First-principles data

MACE-MPA-0 (machine-learned potential) gives SrRh$_{2}$Zn$_{2}$ [#139] a min. optical phonon freq. at Γ (imag. as negative) of 60.67 cm⁻¹. PET-MAD-S 1.6 (machine-learned potential) gives PdCu$_{2}$Al [#216] a min. optical phonon freq. at Γ (imag. as negative) of 143.8 cm⁻¹. DFT-PBEsol predicts that CoNiAs [#216] has a min. optical phonon freq. at Γ (imag. as negative) of 242.6 cm⁻¹. PET-OMat-S (machine-learned potential) gives Cd$_{2}$SnS$_{2}$Se [#156] a min. optical phonon freq. at Γ (imag. as negative) of 22.80 cm⁻¹. DFT-r2SCAN gives Hf$_{3}$TiAs$_{4}$ [#156] a min. optical phonon freq. at Γ (imag. as negative) of 78.95 cm⁻¹. PET-OMAD-S (machine-learned potential) predicts that Sc$_{6}$Ge$_{2}$PTe$_{3}$ [#12] has a min. optical phonon freq. at Γ (imag. as negative) of 90.74 cm⁻¹. DFT-PBEsol predicts that Ca$_{2}$PdCuAl$_{4}$ [#38] has a min. optical phonon freq. at Γ (imag. as negative) of 111.7 cm⁻¹. DFT-r2SCAN gives Fe2Rh3Cu [P-3m1] a min. optical phonon freq. at Γ (imag. as negative) of 81.41 cm⁻¹.